We ran r²SCAN on Cd2 Cu1 O6 Te1 (space group C2/m) and found that its absolute local spin moment on Cu including SOC is 0.66 Bohr magnetons.